{"compound": "amorphous indium gallium oxide with an atomic In:Ga ratio of 1:5", "system": "O atom (bonded to 3 Ga; 2.84 Å from the defect) at an O vacancy with two H 4.2 and 7.2 Å away (charge +2; as one H on metal and a hydroxyl; the missing O was bonded to 3 Ga; the metals nearest to the vacant site are Ga at 1.9 Å, Ga at 2.2 Å, Ga at 2.3 Å, Ga at 3.0 Å and Ga at 3.0 Å)", "method": "r2SCAN", "remark": "not checked against measurements; a learned potential made the glass; without the cell's charged background, about 0.2 eV higher per unit of positive charge; with the core hole its sign may differ", "initial-state ΔBE(O 1s) vs. the O mean in the defect-free film [eV]": 0.64, "O 1s binding energy shift in the initial-state approximation, relative to the same atom without the defect [eV]": 0.29}
{"compound": "amorphous Ga-Zn oxide (Ga:Zn = 1:5)", "system": "O atom (bonded to 1 Ga and 2 Zn; 3.19 Å from the defect) at an O vacancy (charge 0; the missing O was bonded to 1 Ga and 3 Zn; nearest metals Zn at 1.6 Å, Ga at 1.6 Å, Zn at 2.4 Å, Zn at 2.4 Å and Ga at 3.2 Å)", "method": "r2SCAN", "remark": "not checked against measurements; a learned potential made the glass; with the core hole its sign may differ", "initial-state ΔBE(O 1s) vs. the O mean in the defect-free film [eV]": 0.25, "O 1s binding energy shift in the initial-state approximation, relative to the same atom without the defect [eV]": 0.18}
{"compound": "amorphous indium zinc oxide with an atomic In:Zn ratio of 1:5", "system": "O atom (bonded to 4 Zn; 2.96 Å from the defect) at an O vacancy holding two H (charge +2; as one H on metal and a hydroxyl; the missing O was bonded to 4 Zn; nearest metals Zn at 1.7 Å, Zn at 2.0 Å, Zn at 2.2 Å, Zn at 2.6 Å and In at 3.1 Å)", "method": "r2SCAN", "remark": "not checked against measurements; a learned potential made the glass; includes a lasting rearrangement of the glass; without the cell's charged background, about 0.2 eV higher per unit of positive charge; with the core hole its sign may differ", "initial-state ΔBE(O 1s) vs. the O mean in the defect-free film [eV]": 0.59, "O 1s binding energy shift in the initial-state approximation, relative to the same atom without the defect [eV]": 0.27}
{"compound": "amorphous gallium zinc oxide with an atomic Ga:Zn ratio of 2:1", "system": "O atom (bonded to 2 Ga and 1 Zn; to 3 Ga and 1 Zn without the defect; 2.90 Å from the defect) at an O vacancy (charge +2; the missing O was bonded to 3 Ga; nearest metals Ga at 2.7 Å, Ga at 2.7 Å, Ga at 3.3 Å, Zn at 3.3 Å and Ga at 3.3 Å)", "method": "r2SCAN", "remark": "not checked against measurements; a learned potential made the glass; without the cell's charged background, about 0.2 eV higher per unit of positive charge; with the core hole its sign may differ", "initial-state ΔBE(O 1s) vs. the O mean in the defect-free film [eV]": 0.12, "O 1s binding energy shift in the initial-state approximation, relative to the same atom without the defect [eV]": 0.10}
{"compound": "amorphous indium gallium oxide with an atomic In:Ga ratio of 1:2", "system": "O atom (bonded to 1 In and 2 Ga; 3.14 Å from the defect) at interstitial H (charge +1; as a hydroxyl; nearest metals Ga at 2.6 Å, Ga at 2.6 Å, Ga at 2.7 Å, Ga at 3.1 Å and In at 3.3 Å)", "method": "r2SCAN", "remark": "not checked against measurements; a learned potential made the glass; includes a lasting rearrangement of the glass; without the cell's charged background, about 0.2 eV higher per unit of positive charge; with the core hole its sign may differ", "initial-state ΔBE(O 1s) vs. the O mean in the defect-free film [eV]": -0.60, "O 1s binding energy shift in the initial-state approximation, relative to the same atom without the defect [eV]": 0.26}
{"compound": "amorphous InGaZnO_x (In/Ga/Zn molar ratio 3/2/1)", "system": "O atom (bonded to 3 In and 1 Ga; 3.17 Å from the defect) at an O vacancy (charge +2; the missing O was bonded to 1 In and 2 Ga; nearest metals In at 2.2 Å, Ga at 2.4 Å, Ga at 3.2 Å, In at 3.7 Å and Ga at 3.8 Å)", "method": "r2SCAN", "remark": "not checked against measurements; a learned potential made the glass; without the cell's charged background, about 0.2 eV higher per unit of positive charge; with the core hole its sign may differ", "initial-state ΔBE(O 1s) vs. the O mean in the defect-free film [eV]": 0.61, "O 1s binding energy shift in the initial-state approximation, relative to the same atom without the defect [eV]": 0.03}
{"compound": "InGaZnO4 with an amorphous structure", "system": "O atom (bonded to 2 In and 2 Ga; 2.93 Å from the defect) at interstitial H (charge -1; as a hydroxyl; nearest metals Ga at 2.6 Å, Ga at 2.7 Å, In at 2.9 Å, Ga at 3.0 Å and Ga at 3.4 Å)", "method": "r2SCAN", "remark": "not checked against measurements; a learned potential made the glass; metals trap two of the electrons, and in HSE06 such forms are almost never as stable as charge +1; includes a lasting rearrangement of the glass; without the cell's charged background, about 0.2 eV higher per unit of positive charge; with the core hole its sign may differ", "initial-state ΔBE(O 1s) vs. the O mean in the defect-free film [eV]": 0.63, "O 1s binding energy shift in the initial-state approximation, relative to the same atom without the defect [eV]": 0.03}
{"compound": "amorphous InGaZnO_x (In/Ga/Zn molar ratio 2/1/3)", "system": "O atom (bonded to 1 In and 3 Zn; 3.29 Å from the defect) at an O vacancy holding one H (charge +1; as H on metal; the missing O was bonded to 1 In, 1 Ga and 2 Zn; nearest metals Zn at 1.8 Å, Zn at 1.9 Å, In at 2.2 Å, Ga at 2.3 Å and Zn at 3.4 Å)", "method": "r2SCAN", "remark": "not checked against measurements; a learned potential made the glass; without the cell's charged background, about 0.2 eV higher per unit of positive charge; with the core hole its sign may differ", "initial-state ΔBE(O 1s) vs. the O mean in the defect-free film [eV]": 0.00, "O 1s binding energy shift in the initial-state approximation, relative to the same atom without the defect [eV]": 0.12}
{"compound": "amorphous indium gallium oxide with an atomic In:Ga ratio of 2:1", "system": "O atom (neighbours Ga at 1.95 Å (which has 5 O), In at 2.11 Å (6 O), In at 2.22 Å (6 O), In at 2.26 Å (6 O); 2.74 Å from the defect) at interstitial H (charge -1; as H on metal; nearest metals In at 1.9 Å, In at 1.9 Å, Ga at 2.6 Å, In at 3.2 Å and Ga at 3.3 Å)", "method": "r2SCAN", "remark": "not checked against measurements; a learned potential made the glass; usually not the lowest form at this charge; includes a lasting rearrangement of the glass; without the cell's charged background, about 0.2 eV higher per unit of positive charge; with the core hole its sign may differ", "initial-state ΔBE(O 1s) vs. the O mean in the defect-free film [eV]": -0.76, "O 1s binding energy shift in the initial-state approximation, relative to the same atom without the defect [eV]": -0.47}
{"compound": "amorphous indium zinc oxide with an atomic In:Zn ratio of 2:1", "system": "O atom (bonded to 3 In; to 4 In without the defect; 2.61 Å from the defect) at an O vacancy (charge +2; the missing O was bonded to 2 In and 1 Zn; nearest metals Zn at 1.5 Å, In at 2.1 Å, Zn at 2.7 Å, In at 2.9 Å and Zn at 3.1 Å)", "method": "r2SCAN", "remark": "not checked against measurements; a learned potential made the glass; without the cell's charged background, about 0.2 eV higher per unit of positive charge; with the core hole its sign may differ", "initial-state ΔBE(O 1s) vs. the O mean in the defect-free film [eV]": 0.02, "O 1s binding energy shift in the initial-state approximation, relative to the same atom without the defect [eV]": 0.03}